We ran LAK on r2SCAN geometries on P-4m2 Si3Ge doped with 1.5×10²¹ cm⁻³ N (12.5% of the Ge sites) (ordered alloy, periodic array of neutral dopants, at the undoped r2SCAN lattice, site symmetry m, no spin-orbit coupling) (remark: not checked against measurements; another form is close in energy, and other methods may prefer it) and found that its shift of the valence band edge on doping (aligned at the host's cores) is -0.074 eV, its spectral weight kept by the valence band edge is 80 %, its share of the valence band edge on N is 3.2 %, its spin splitting of the valence band edge (minority minus majority) is -0.023 eV, its shift of the conduction band edge on doping (aligned at the host's cores) is -0.107 eV and its spectral weight kept by the conduction band edge is 51 %.
We ran RPBE on r2SCAN+rVV10 geometries on isolated Ta atom on a suspended pristine GaSe monolayer (remark: not checked against measurements; the highest hop lies on one face, not in the crossing; a lower state that displaces an atom of the sheet isn't counted) and found that its barrier to pass through the sheet from its deepest site is 3.17 eV.
We ran GGA-PBEsol on Pca2_1 HfO2:(Al,Ce) with 12.5% Al and 6.25% Ce on the cation sublattice and 3.12% charge-compensating V_O on the O sublattice (σ = 0, Hf26Al4Ce2O62 SQS (one configuration), monodomain, direction 1 = longest axis, direction 3 = +P defined from the fluorite structure) (remark: not checked against measurements) and found that its piezoelectric constant e33 is -2.34 C/m², its piezoelectric constant e31 is -1.33 C/m², its piezoelectric constant e32 is -1.66 C/m², its piezoelectric constant e15 is -0.04 C/m² and its piezoelectric constant e24 is 0.69 C/m².
We ran HSE06 ΔSCF on r2SCAN+rVV10 geometries on an Al atom (in C6H19AlN3; bonded to 3 N, and to O of the surface) of reacted Al(NMe2)3 (turned into C6H19AlN3 (with H from the slab, on Al and O)) on amorphous Al2O3 with 7.2 OH groups/nm² (adsorbed at a surface density of 0.90 × 10¹⁴ per cm²) (remark: its lab check passed, but had no case like this; one small patch, and a learned potential made the glass; the surface is metastable, as it has a lower form; its calibration, in a metal, may not carry over; other products may be lower) and found that its core-level Al 2p3/2 binding energy (from the vacuum level of the adsorbate-free surface, calibrated to one measured line) is 79.24 eV.
When oxygen vacancy in amorphous indium–gallium–zinc oxide (In:Ga:Zn atomic ratio 2:3:1) (realization no. 6 of the 174-atom cell) is calculated with r²SCAN (remark: a learned potential made the glass; not checked against measurements; a lower path may be missing), the long-range migration barrier from the deepest site (charge +2) is 1.91 eV.
When tin replacing germanium neighboring a fluorine interstitial in zinc-blende SiGe (an ordered alloy, charge -1, atom: Sn with 4 Si at 2.55 to 2.63 Å, part of the defect) is calculated with HSE06 ΔSCF on r2SCAN geometries (remark: such values missed their lab check, which had only other elements; the reference defect: metastable, as the same atoms form a lower defect; one k-point can split like atoms by about 0.3 eV), the core-level Sn 3d binding-energy shift (relative to Sn on Ge's site at charge 0) is -0.59 eV.
When a Si dangling bond (backed by three N) with added OH near the interface of Si3N4 on the polar faces of GaN (1.0 Å into the amorphous Si3N4 from interface 2, the N face, (000-1), of GaN against Si3N4) is calculated with HISS (remark: one site in one model; the site was built around H, so may be tight; a lower structure may be missing; not checked against measurements), the passivation reaction energy (negative if exothermic) exchanging atoms with O2 molecules and H2 molecules (Fermi level at mid-gap of GaN) is -4.17 eV and the passivation reaction energy (negative if exothermic) from H2O, releasing 1/2 H2 (Fermi level at mid-gap of GaN) is -1.41 eV.
We ran GGA-PBEsol on the band of the O-H stretch of OH bonded to Si (2 modes per cell) at the reacting site before the step Mo(CO)6 → Mo(CO)5* + CO on OH-terminated α-cristobalite SiO2(101) with 4.9 single Si-OH groups per nm² (computational cell 1.6 nm² in area) (remark: not checked against measurements; rough, from few k-points) and found that its infrared intensity (per cell, summed over both in-plane directions) is 810 km/mol.